[PBEsol on HSE06 geometries] Si, As-N pair (As_{Si}–N_{i}), charge +1, spin 1/2, about C1 symmetry, nucleus: Si with 4 Si at 2.33 to 2.36 Å, 3.72 Å from the atom with the most spin, the lower in isotropic coupling's size of 2 such (remark: this charge is never the stable one): spin density integrated over the atom's Voronoi cell = 0.028 electrons
[DD-PBE0 on HSE06 geometries] o-HfO2 [Pca21, No. 29], interstitial H (H_{i}), charge 0, spin 1/2, about C1 symmetry, nucleus: Hf with 7 O at 2.04 to 2.32 Å and 1 H at 2.30 Å, 2.3 Å from the atom with the most spin (remark: this charge is never the stable one; the electron may be partly the host's own): spin density integrated over the atom's Voronoi cell = 0.080 electrons
[DD-PBE0 on HSE06 geometries] 4H-SiC, O-vacancy pair (OC–VC), 4H polytype, charge -1, spin 1/2, on the hexagonal site of C and the quasi-cubic site of C, about Cs symmetry, nucleus: Si with 3 C at 1.90 to 1.97 Å and 1 Si at 2.42 Å, 2.42 Å from the atom with the most spin, mean of 2 alike: spin density integrated over the atom's Voronoi cell = 0.110 electrons
[r²SCAN on HSE06 geometries] β-Si3N4 [P63/m, No. 176], interstitial Ta (Ta_{i}), charge 0, spin 1/2, about S6 symmetry, nucleus: Si with 4 N at 1.73 to 1.75 Å, 3.48 Å from the atom with the most spin, mean of 6 alike: spin density integrated over the atom's Voronoi cell = 0.002 electrons
[PBEsol on HSE06 geometries] low quartz (SiO2), Ir on the Si site (IrSi), charge +2, spin 1/2, about C2 symmetry, nucleus: Si with 4 O at 1.58 to 1.74 Å, 3.2 Å from the atom with the most spin, mean of 2 alike: spin density integrated over the atom's Voronoi cell = 0.004 electrons